bare Ru(0001), bis(cyclopentadienyl)dimethylhafnium adsorbed on a full inhibitor layer of pyridine (bound by pyridine → pyridine*; 2.5 per nm²), 1.57 nm² cell by r2SCAN+rVV10 → interatomic distance of the closest molecule–inhibitor hydrogen–hydrogen pair 2.08 Å, elevation of the precursor's Hf above the highest non-hydrogen atom of the undisturbed layer 3.9 Å, adsorbate net charge from Bader analysis 0.00 e